Computed values

We ran r²SCAN ΔSCF on r²SCAN+rVV10 geometries on an O atom (bonded to O, and to Ir of the surface) of intact adsorbed O2 on (2×2) phase of fcc-site O on Ir(111) at 1/4 ML coverage (adsorbate coverage of 0.98 per nm²) and found that its O 1s core-level binding energy relative to E_F (calibrated against one experimental peak) is 530.62 eV. We ran rev-vdW-DF2 on the reaction Ru(CH2CHCHCH2)(PhEt)(g) + H2(g) → Ru(s) + PhEt(g) + 2 C2H4(g) (PhEt: ethylbenzene) (remark: this method missed its lab check, putting depositions too far uphill) and found that its ΔE_elec of reaction is -0.87 eV, its thermodynamic driving force as ΔG of reaction at 200 °C, each gas at 1 bar is -1.82 eV, its thermodynamic driving force as ΔG of reaction at 300 °C, each gas at 1 bar is -2.04 eV and its thermodynamic driving force as ΔG of reaction at 400 °C, each gas at 1 bar is -2.25 eV. We ran DFT (LDA) on Ba-doped polar orthorhombic ZrO2 (Pca2₁) with Ba on 3.12% of cation sites and charge-compensating vacancies on 1.56% of O sites (ε = 0% (biaxial), (111) film, Zr31BaO63 SQS supercell, uniform P reversal, spacer and polar layers trading places) (remark: the same calculation in r2SCAN+rVV10 missed its lab check; real films switch at far lower fields) and found that its intrinsic coercive field from max. dE/dP along the path, forward switching is 9.0 MV/cm and its E_c,int from the path's maximum slope, backward direction is 6.5 MV/cm. When La-doped polar orthorhombic Hf0.5Zr0.5O2 (Pca2₁) with La on 6.25% of cation sites and charge-compensating vacancies on 1.56% of O sites (ε = +1% (biaxial), (111) film, Hf15Zr15La2O63 SQS supercell, uniform P reversal, spacer and polar layers trading places) is calculated with DFT (r2SCAN) (remark: the same calculation in r2SCAN+rVV10 missed its lab check; real films switch at far lower fields), the intrinsic coercive field from max. dE/dP along the path, forward switching is 9.3 MV/cm and the E_c,int from the path's maximum slope, backward direction is 5.1 MV/cm. We ran transition-state theory with Eckart tunneling on r²SCAN-D4//ωB97X-D3(BJ) on the gas-phase addition reaction of MoOCl4 with BCl3 giving Mo(BCl2O)Cl5 (remark: not checked against measurements; may be far slower at low pressure) and found that its decadic logarithm of the reaction rate constant in cm³ per molecule per second at 100 °C in the high-pressure limit is -22.1, its decadic logarithm of the reaction rate constant in cm³ per molecule per second at 200 °C in the high-pressure limit is -20.6, its decadic logarithm of the reaction rate constant in cm³ per molecule per second at 300 °C in the high-pressure limit is -19.6 and its decadic logarithm of the reaction rate constant in cm³ per molecule per second at 400 °C in the high-pressure limit is -18.9. When the reaction Zn(iPr-amd)(C2H5)* → Zn(C2H5)* + iPr-amd* on Co(0001) (iPr-amd: N,N'-diisopropylacetamidinate) is calculated with r²SCAN+rVV10//rev-vdW-DF2 (remark: the same calculation in rev-vdW-DF2 missed its lab check), the transition-state energy relative to the adsorbed reactant is 0.15 eV and the TS energy vs. gas-phase reactant is -2.49 eV. When SiH4* on Si-terminated tetragonal MoSi2(112) with O* preadsorbed at 12.1 nm⁻² (simulation cell of 1.24 nm² in the surface plane) is calculated with optB88-vdW//rev-vdW-DF2 (remark: the same calculation in rev-vdW-DF2 missed its lab check on clean surfaces; the surface itself rearranges; the layer has a lower arrangement that the search missed; may include a further rebuilding of the surface), the energy of adsorption (negative = exothermic) is -0.49 eV. We ran r²SCAN+rVV10 on an unsupported (011) nanosheet comprising 8 cationic layers of orthorhombic Pca21-Hf0.5Zr0.5O2 (spontaneous polarization along c, Hf/Zr/Hf/Zr plane sequence, top and bottom surfaces each with 2 H2O added per 37 Å²) (remark: not checked against measurements; it may have no barrier to the lower form; only metastable) and found that its interlayer spacing between cation layers 1 and 2 (numbered from the positively polarized surface) is 1.495 Å, its interlayer spacing between cation layers 2 and 3 (numbered from the positively polarized surface) is 1.958 Å, its interlayer spacing between cation layers 3 and 4 (numbered from the positively polarized surface) is 1.731 Å, its interlayer spacing between cation layers 4 and 5 (numbered from the positively polarized surface) is 1.873 Å, its interlayer spacing between cation layers 5 and 6 (numbered from the positively polarized surface) is 1.705 Å and its interlayer spacing between cation layers 6 and 7 (numbered from the positively polarized surface) is 1.895 Å. When the gas-phase electron-impact dissociative ionization P(SH) + e⁻ → SH⁺ + P + 2e⁻ is calculated with ωB97M-V//ωB97X-D3(BJ) (remark: not checked against measurements; a ground state's spin is unsure), the reaction threshold energy from thermochemistry at 0 K is 13.18 eV. When a single Mo adatom on α-cristobalite SiO2(101) with 4.9 NH2 per nm² (without surface reaction) is calculated with r²SCAN+rVV10 (remark: this method missed its lab check; the surface is metastable, as it has a lower form), the E_bind vs. free atom (> 0 if bound) is 0.53 eV. When Nb on Ti's site in tetragonal BaTiO3 (space group P4mm) is calculated with DFT (r2SCAN) (remark: the perfect host is probably unstable at 0 K), the net atomic charge of Nb from Bader analysis, defect charge state +1 is 2.82 e. We ran RPBE ΔSCF on r²SCAN+rVV10 geometries on an N atom (in C2H8N, which has no bond to the surface; bonded to 2 H and 2 C; donating 2 H bonds to O) of reacted HNMe2 (turned into C2H8N (with H from the slab, with no bond to the surface)) on O-terminated TiN(111) (1 ML of O on the sites of the next N layer, with H on one third of the O atoms) (adsorbate coverage of 1.08 per nm²) (remark: its lab check passed, but had no case like this; an idealized termination; other products may be lower; the hole is probably overscreened in this small cell; a charge-transfer final state, so the main line may lie higher) and found that its N 1s core-level binding energy relative to E_F (calibrated against one experimental peak) is 402.56 eV and its nitrogen 1s core-electron binding energy shift (ΔCEBE) from the same level in the substrate is 5.34 eV. We ran r²SCAN-D4//ωB97X-D3(BJ) on the reaction CH3CF=CH2(g) + e⁻ → CH3CCH2⁺(g) + F⁻(g) + e⁻ (parent molecule: 2-fluoropropene) (remark: not checked against measurements) and found that its reaction threshold energy from thermochemistry at 0 K is 9.43 eV. When the aqueous [Au(C2O4)(OH)]²⁻ ion (linear, singlet, ligand bound by 1 carboxyl O; ligand, in any protonation state: oxalate) is calculated with B3LYP-D4/C-PCM with no outer waters, the d(O–H) of the most positively charged hydrogen is 0.969 Å, the ZPVE is 97.8 kJ mol⁻¹ and the coordination number of Au is 2. When the W(110)/P21/c-HfO2(001)/W(110) heterostructure in short circuit (8 cation planes thick, clamped to the polar phase's lattice, twofold axis a along the polar phase's long axis, bcc W strained to fit the film, abrupt single-domain model) is calculated with r²SCAN+rVV10 (remark: not checked against measurements), the zero-field OOP polarization of the mid-film geometry (ref. cubic fluorite) is 0.0 μC cm⁻², the displacement field D in the middle of the film is 0.1 μC cm⁻² and the out-of-plane strain at the film center relative to bulk with the same in-plane lattice parameters is 0.4 %. When an Cu atom inserted into amorphous In2O3 (Fermi level in the centre of the gap) is calculated with DD-PBE0 on r²SCAN geometries (remark: not checked against measurements; a learned potential made the glass), the thermodynamically stable charge state is 2 e.